Calculated properties

We ran r2SCAN on CuAsP (space group P2_1/c) (remark: without LO-TO splitting) and found that its ω_max(Γ) is 472 cm-1.